Simulation summary

In experiments on Nb0.2Mo0.8 (alloy, bcc, Im-3m), the Debye temperature is 461 K (calorimetric). MACE-MPA-0 (machine-learned potential) gives monoclinic NbMo4 in C2/m, No. 12 a polycrystalline shear modulus in the Voigt-Reuss-Hill approximation of 103.1 GPa, a polycrystalline Young's modulus (Hill) of 277.3 GPa, a Voigt-Reuss-Hill Poisson ratio ν_VRH of 0.345, a polycrystalline P-wave velocity of 6.669 km s⁻¹, a polycrystalline transverse sound velocity of 3.243 km s⁻¹ and a Debye temperature ΘD from the average sound velocity of 429.1 K.
Measurements on FeSi2 (Cmce) find a Young's modulus of 205 GPa and a Debye temperature of 618 K (beta, from Mössbauer f-factor, 300-850 K, Mössbauer spectroscopy). MACE-MPA-0 (machine-learned potential) gives orthorhombic iron disilicide a polycrystalline shear modulus in the Voigt-Reuss-Hill approximation of 104.6 GPa, a polycrystalline Young's modulus (Hill) of 256.8 GPa, a Voigt-Reuss-Hill Poisson ratio ν_VRH of 0.228, a polycrystalline P-wave velocity of 7.758 km s⁻¹, a polycrystalline transverse sound velocity of 4.606 km s⁻¹ and a Debye temperature ΘD from the average sound velocity of 652.9 K.
r²SCAN+D3(BJ) predicts that monoclinic Se2S in C2, No. 5 has a polycrystalline shear modulus in the Voigt-Reuss-Hill approximation of 9.72 GPa, a polycrystalline Young's modulus (Hill) of 24.72 GPa and a Voigt-Reuss-Hill Poisson ratio ν_VRH of 0.271.
PET-OMat-S (machine-learned potential) gives rhombohedral Mg2Hg2ZnSe5 in R3m, No. 160 a polycrystalline shear modulus in the Voigt-Reuss-Hill approximation of 16.60 GPa, a polycrystalline Young's modulus (Hill) of 44.33 GPa, a C11 of 70.79 GPa, a C12 of 32.90 GPa, a C13 of 29.87 GPa and a C33 of 76.80 GPa.